| Crystal | Space group | Functional | Result | experiment |
|---|---|---|---|---|
| dysprosium neptunium nitride Dy2NpN4 | Pbam | r2SCAN shifted to the HSE06 gap | refractive index n_a at 589 nm 2.85; n (E ∥ b, λ = 589 nm) 2.90; real part of the refractive index for E ∥ c at 589 nm 2.86 | - |
| BiGaO2S | P4mm | r2SCAN shifted to the HSE06 gap | n(E ⊥ c) at 589 nm 2.65; real part of the refractive index for E ∥ c at 589 nm 2.48 | - |
| lead iron plutonium oxide PbFePuO6 | P-31c | r2SCAN+U shifted to the HSE06 gap | n(E ⊥ c) at 589 nm 3.08; real part of the refractive index for E ∥ c at 589 nm 2.95 | - |
| SbOF3 | P-1 | r2SCAN+rVV10 shifted to the HSE06 gap | n(589 nm) at 19° from the a axis 1.53; refractive index n at 29° from [010] (λ = 589 nm) 1.55; index of refraction at 589 nm for light polarized 15° from the c-axis 1.57 | - |
| CeGdO2Br2 | P4mm | r2SCAN+rVV10 shifted to the HSE06 gap | n(E ⊥ c) at 589 nm 1.98; real part of the refractive index for E ∥ c at 589 nm 1.93 | - |
| C14H15N5O6 | Pc | r2SCAN+rVV10 shifted to the HSE06 gap | index of refraction at 589 nm for light polarized 44° from the c-axis 1.50; n (E ∥ b, λ = 589 nm) 1.96; n(589 nm) at 27° from the a axis 2.58 | - |
| HgAs2S4 | C2/m | r2SCAN+rVV10 shifted to the HSE06 gap | refractive index at 589 nm normal to the ab plane 3.36; refractive index n_a at 589 nm 3.84; n (E ∥ b, λ = 589 nm) 4.28 | - |
| NbS3-I | P-1 | r2SCAN+rVV10 shifted to the HSE06 gap | real part of the refractive index for E ∥ c at 589 nm 2.99; refractive index at 589 nm normal to the bc plane 3.14; n (E ∥ b, λ = 589 nm) 4.07 | - |
| C6H7AuN4 | P-1 | r2SCAN+rVV10 shifted to the HSE06 gap | refractive index n at 12° from [010] (λ = 589 nm) 1.62; n(589 nm) at 35° from the a axis 1.79; index of refraction at 589 nm for light polarized 44° from the c-axis 1.99 | - |
| Na2GeO3 | Cmc21 | r2SCAN shifted to the HSE06 gap | refractive index n_a at 589 nm 1.64; n (E ∥ b, λ = 589 nm) 1.62; real part of the refractive index for E ∥ c at 589 nm 1.60 | refractive index 1.59 (orthorhombic, at 589 nm, single value) |
| CdAsP | I212121 | r2SCAN shifted to the HSE06 gap | refractive index n_a at 589 nm 4.22; n (E ∥ b, λ = 589 nm) 3.82; real part of the refractive index for E ∥ c at 589 nm 4.28 | - |
| cesium lead cadmium telluride Cs2PbCd2Te4 | C2/m | r2SCAN+rVV10 shifted to the HSE06 gap | index of refraction at 589 nm for light polarized 6° from the c-axis 2.89; n (E ∥ b, λ = 589 nm) 3.06; refractive index (589 nm, nearly ⊥ bc plane) 3.07 | - |